Formula & Symmetry & System & Functional & Remark & Result \\
\hline
CH$_{3}$CH$_{2}$OH* → CH$_{2}$CH$_{2}$OH* + H* on Ru(0001) with 1.3 2,4-dimethylpentadienyl ligands per nm² preadsorbed & - & 1.59 nm² cell, dmpd: 2,4-dimethylpentadienyl & RPBE//rev-vdW-DF2 & the reactant is unbound in this method, so this means little & barrier height from the adsorbed reactant to the transition state 0.96 eV \\
bare (0001)-oriented cobalt surface & - & surface Co atom (bonded to H and 9 Co, and to Si of the adsorbate; 0.1 Å above the adsorbate-free surface's top heavy atom; one of 3 alike) beside the adsorbed product of the step SiH3* → SiH2* + H* (earlier: SiH4 dissociates at its bond to H), adsorbate coverage of 1.19 per nm² & PBEsol ΔSCF on r²SCAN+rVV10 geometries & its lab check passed, but had no case like this; the product may have lower forms; about the mean of a spin-split line & cobalt 2p3/2 core-electron binding energy shift (ΔCEBE) from the same level in the substrate -0.08 eV \\
amorphous indium-zinc oxide (5:1 In:Zn) & - & O atom (neighbours In at 2.07 Å (which has 6 O), In at 2.07 Å (5 O), In at 2.11 Å (6 O)), melt-quench model no. 1, without defects, 1 eV smearing, energy calibration from the experimental ZnO peak position & r²SCAN with a full core hole & such values missed their lab check; a learned potential made the glass & O K-edge onset energy (σ = 0.25 Mb) 531.01 eV; absorption-weighted mean photon energy ⟨E⟩ at the O K edge from 528 to 548 eV 538.50 eV; 1st peak energy in O K-XANES (of 3 peaks) 532.6 eV; position of the 2nd of 3 oxygen K-edge absorption peaks 538.5 eV; position of the 3rd of 3 oxygen K-edge X-ray absorption peaks 542.8 eV \\
a-InGaZnO$_{4}$ (6.9 OH/nm²) & - & band of the bend of OH bonded to Ga (one mode per cell) at the reacting site before the step O-H* + O-Si(SiCl3)Cl2* → (O)2Si(SiCl3)Cl* + HCl (earlier: Si2Cl6 binds at O-H and loses Cl as HCl; SiCl3 = trichlorosilyl), computational cell 1.2 nm² in area & rev-vdW-DF2 & not checked against measurements; one small patch, and a learned potential made the glass & infrared intensity I$_{⊥}$ (per cell, field perpendicular to the surface plane) 8.6 km/mol \\
unpassivated Ge(100) reconstructed into asymmetric dimers with p(2×2) periodicity & - & band of the Mo-O stretch of O bonded to Ge and Mo (one mode per cell) at the reacting site after the step MoO2Cl* → MoO2* + Cl* (earlier: MoO2Cl2 dissociates at its bond to Cl), computational cell 1.3 nm² in area & r²SCAN+rVV10 & the product may have lower forms & average bond length for the stretching mode 1.880 Å; axial component of the bond's Cartesian interatomic force constant 18.7 eV/Å² \\
Hf$_{0.5}$Zr$_{0.5}$O$_{2}$:(Zn,W) in the polar Pca2₁ phase, on 3.12% and 3.12% of cation sites respectively & - & zero stress, single Hf$_{15}$Zr$_{15}$ZnWO$_{64}$ SQS, homogeneous polarization switching via Pbcm, O ions crossing the cation planes & GGA-PBEsol & the same calculation in r2SCAN+rVV10 missed its lab check; real films switch at far lower fields & intrinsic coercive field for forward switching, from the steepest slope of the energy path 16.2 MV/cm; E$_{c}$ (intrinsic, max. path slope, backward) 16.0 MV/cm \\
pristine (110) facet of rutile-phase GeO$_{2}$ & - & etch step *Ge + *OH + HCl(g) → *Ge-Cl + H2O(g) (HCl turning OH into H2O; once the site has reacted with 1 HCl), simulation box with 1.07 nm² in-plane area & RPBE//r²SCAN+rVV10 & not checked against measurements; sensitive to the slab's thickness & activation barrier relative to the adsorbed reactants 0.18 eV; transition-state energy relative to the separated reactants 0.26 eV; reverse barrier from the adsorbed products 0.14 eV \\
amorphous indium-zinc oxide (1:1 In:Zn) & - & O atom (bonded to 2 In and 2 Zn; 3.68 Å from the defect) at interstitial H (charge +1; as a hydroxyl; nearest metals Zn at 2.3 Å, Zn at 2.3 Å, Zn at 2.6 Å, Zn at 2.9 Å and In at 3.0 Å) & LAK on r²SCAN geometries & such values missed their lab check; a learned potential made the glass & ¹⁷O quadrupolar coupling constant C_Q -2.11 MHz \\
the gas-phase protolysis Al(CH3)Cl2 + HCl → AlCl3 + CH4 & - & - & PBE0-D3(BJ)//ωB97X-D3(BJ) & - & enthalpy change from reactants to products at 298 K -136.5 kJ mol⁻¹ \\
one N atom on free-standing single-layer 1H-MoS$_{2}$ bearing one top-face O-for-S substitution & - & - & HSE06-D3(BJ) on r²SCAN+rVV10 geometries & r2SCAN+rVV10 missed the one such barrier measured; the atom probably desorbs more easily than it passes; partly strain, at r2SCAN+rVV10's lattice constant & permeation barrier from above, referenced to the landing site 1.45 eV; ΔE‡ for passage from below, landing-site reference 1.43 eV; energy barrier for crossing the sheet from the most stable site 1.58 eV \\
oxygen vacancy with 2 incorporated hydrogen atoms near the interface of amorphous HfO$_{2}$ on amorphous SiO$_{2}$ & - & 5.5 Å from interface 1 on the amorphous HfO$_{2}$ side & TASK & one site in one model; the passivant doesn't stay bonded at the defect; the same calculation in HSE06 missed its lab check & thermodynamic transition level ε(+4/+2) relative to the valence band maximum of amorphous HfO$_{2}$ 2.39 eV \\
splitting of surface-bound SiHCl$_{3}$ into adsorbed SiHCl$_{2}$ and one chlorine adatom on the silicon-terminated (112) face of tetragonal MoSi$_{2}$ precovered with 5.6 iodine atoms per square nanometer & - & slab area 1.24 × 10⁻¹⁴ cm² per cell & optB88-vdW//rev-vdW-DF2 & the same calculation in rev-vdW-DF2 missed its lab check on clean surfaces' barriers; the barrier may be too high, as the path starts above the reactants' lowest state; the surface itself rearranges; the layer rearranges into a higher form than its reference, and a lower one may exist; the search may have missed a lower arrangement of the layer; it binds differently on the clean surface & ΔE$_{TS}$ relative to the clean surface (gas-phase reference for both) 1.12 eV \\
Al(CH$_{3}$CH(CH$_{2}$)CH$_{3}$)2Cl adsorbed on Al-terminated D0₂₃-ZrAl$_{3}$(110) & - & - & detailed balance with unit sticking on optB88-vdW//rev-vdW-DF2 & the same calculation in rev-vdW-DF2 missed its lab check on binding energies; some starts fell apart, so it may be short-lived & log10 k$_{des}$(200 °C) in s⁻¹ 1.7; log10 k$_{des}$(300 °C) in s⁻¹ 4.7; log10 k$_{des}$(400 °C) in s⁻¹ 6.7 \\
HCOOH* on CO-precovered Ir(111), 7.8 CO nm⁻² & - & slab area 1.03 × 10⁻¹⁴ cm² per cell & r²SCAN+rVV10//rev-vdW-DF2 & the same calculation in rev-vdW-DF2 missed its lab check on clean surfaces & binding energy to the surface (negative if bound) -0.80 eV; adsorption energy difference from the bare surface (positive if weaker) 0.17 eV \\
osmium & No. 194 & vacancy-mediated K diffusion, on the Os sublattice, in a pair with one Os vacancy & RPBE on r²SCAN geometries & the same calculation in r2SCAN missed its lab check on differences between solutes & intrinsic diffusion activation energy (equilibrium vacancies) 4.59 eV; activation energy of diffusion at a fixed vacancy concentration 1.52 eV \\
h-boron nitride & - & pair made of Be at the B position and a B vacancy, at the measured lattice, charge -1, spin 1/2, about C1 symmetry, nucleus: B with 3 N at 1.39 to 1.45 Å, 1.39 Å from the atom with the most spin & HSE & in a test radical the isotropic part was over 25% off the all-electron value & isotropic hyperfine parameter a for ¹¹B -13.2 MHz; A$_{dip}$(¹¹B) (A∥ = A$_{iso}$ + 2A_dip) 6.84 MHz \\